HSE predicts that a C atom (bonded to 1 B at 1.64 Å and 3 Si at 1.90 to 1.91 Å; bonded to the added B; 1.3 Å into the 4H-SiC from the interface at the Si face (0001) of 4H-SiC) at a Si dangling bond (backed by three C) with B in place of the Si (charge 0; 1.2 Å into the 4H-SiC from the interface at the Si face (0001) of 4H-SiC) in a stack of SiO2 on 4H-SiC(0001) and (000-1) (remark: one small model of the interface) has a ground-state IAO charge of C of -0.90 e.